compound & system & theory & remark & reaction enthalpy at 298 K [eV] \\
\hline
reaction Co(iPr-amd)2(g) → Co(s) + 2 CH3CN(g) + 5 C2H4(g) + 2 HCN(g) + 3 H2(g) & iPr-amd: N,N'-diisopropylacetamidinate & ωB97M(2) with measured sublimation enthalpies & the same calculation in ωB97M-V missed its lab check & 8.74 \\
reaction Ti(CH3)2Cp2(g) + 12 H2(g) + 2 SiH4(g) → TiSi2(s) + 12 CH4(g) & - & CCSD(T) with measured sublimation enthalpies and rev-vdW-DF2's formation energy of the solid & - & -12.12 \\